Simulation summary

Task: estimate the r2SCAN+rVV10 result for Cs4In4O7 in C2.
Answer: formation energy -1.64 eV per atom

Task: estimate the r2SCAN meta-GGA result for Co$_{3}$ZnTlSb$_{12}$ in No. 148.
Answer: formation energy -0.03 eV per atom

Q: What does DFT (PBEsol) give for Ca$_{8}$Pd$_{7}$Ag in No. 221?
A: The formation energy is -0.58 eV per atom.

Task: estimate the r2SCAN+rVV10 result for ScSnS$_{2}$ in No. 166.
Answer: formation energy -1.40 eV per atom